Simulation summary

When BaSrLaCa3 in I4/mmm is calculated with PBEsol, the electronic density of states near the Fermi level (within about 0.4 eV) is 1.528 states/eV per atom, the Hill shear modulus is 9.34 GPa, the polycrystalline Young's modulus (Hill) is 23.50 GPa, the highest phonon frequency at q = 0 for the cell used in the calculation is 147.9 cm-1, the formation energy referenced to the P4/mmm phases of BaSr2Ca3 and BaLa2Ca3 is 26.42 meV/atom and the Hill-averaged Poisson ratio is 0.258.
We ran SCAN on ReMo2S4SeTe in Cm and found that its electronic density of states near the Fermi level (within about 0.4 eV) is 0.518 states/eV per atom.
We ran rVV10 on Ti3Te5Se in P31m and found that its electronic density of states near the Fermi level (within about 0.4 eV) is 0.554 states/eV per atom, its Hill shear modulus is 19.21 GPa, its polycrystalline Young's modulus (Hill) is 48.37 GPa, its highest phonon frequency at q = 0 for the cell used in the calculation is 256.7 cm-1, its formation energy referenced to the P-3m1 phases of TiTe2 and TiSe2 is 4.207 meV/atom and its Hill-averaged Poisson ratio is 0.259.
When Mg2AgPtSb2 in P-4m2 is calculated with LDA, the electronic density of states near the Fermi level (within about 0.4 eV) is 0.240 states/eV per atom and the formation energy referenced to the F-43m phases of MgPtSb and MgAgSb is -12.39 meV/atom.